First-principles data

crystal  space group  case  theory  elastic strain energy [meV/atom]  direction-averaged in-plane stress σ_ip (positive for tension) [GPa]
BaBrClH  Pm, no. 6  under biaxial strain of -0.5% in the (001) plane  MACE-MPA-0 (machine-learned potential)  0.081  -0.132
lithium fluorosulfate  C2/m, no. 12  under biaxial strain of +1.5% in the (001) plane  rVV10  0.944  0.777
SrPtTeO6  P312  -1.5% biaxial strain in the (0001) plane  r2SCAN  5.616  -4.239
Al₂As₂InN  Imm2, no. 44  under biaxial strain of -0.75% in the (100) plane  r2SCAN  1.330  -1.452